Computed values

PBEsol ΔSCF on HSE06 geometries predicts that an O atom (bonded to 3 Hf at 1.99 to 2.14 Å; 2.2 Å from the defect's centre; 5.0 Å into the amorphous HfO2 from the other interface) at interstitial H (charge -1; 5.2 Å into the amorphous HfO2 from the interface) in a stack of amorphous HfO2 on amorphous SiO2 (remark: atoms' shifts narrowly missed their lab check; one small model of the interface; includes a wider rearrangement of the stack) has a core-level O 1s binding-energy shift (relative to the mean line inside the amorphous HfO2 without the defect) of -0.36 eV, an initial-state part of the O 1s shift (relative to the mean line inside the amorphous HfO2 without the defect) of -0.30 eV and a final-state (screening) part of the O 1s shift (relative to the mean line inside the amorphous HfO2 without the defect) of -0.06 eV.

r2SCAN gives an O atom (bonded to 2 In and 2 Zn; 3.40 Å from the defect) at interstitial H (charge -1; as H on metal; nearest metals In at 1.8 Å, Ga at 2.2 Å, Ga at 2.5 Å, Ga at 2.7 Å and In at 2.8 Å) in amorphous 1:4:1 indium-gallium-zinc oxide (remark: such values missed their lab check; a learned potential made the glass; usually not the lowest form at this charge; includes a lasting rearrangement of the glass) a quadrupole coupling C_Q of ¹⁷O of 2.77 MHz and a field-gradient asymmetry η of 0.50.

optB88-vdW//rev-vdW-DF2 predicts that the reaction Ir(EtCp)(chd)* → Ir(cyclo[C(CHCH3)CHCHCHCH])(chd)* + H* on Ir(111) precovered with 5.6 NH per nm² (1.61 nm² cell, chd: 1,3-cyclohexadiene) (remark: the same calculation in rev-vdW-DF2 missed its lab check on clean surfaces' barriers; the barrier may be too high, as the path starts above the reactants' lowest state; counts from the reactant's rearranged layer; the top may be too high, as its layer is in a higher form than the reactant's; the search may have missed a lower arrangement of the layer; it binds differently on the clean surface) has an energy of the transition state less that on the clean surface, both relative to the gas of 1.19 eV.

DD-PBE0 on HSE06 geometries predicts that Ag replacing Sn in rutile SnO2 (P42/mnm, tetragonal) (charge 0, spin 1/2, about C2h symmetry, nucleus: Sn with 6 O at 2.02 to 2.07 Å, 3.21 Å from the atom with the most spin, mean of 2 alike) (remark: the isotropic part lacks core polarization) has an isotropic ¹¹⁹Sn hyperfine coupling a of 166 MHz and an axial ¹¹⁹Sn hyperfine coupling b (A∥ = a + 2b) of -3.44 MHz.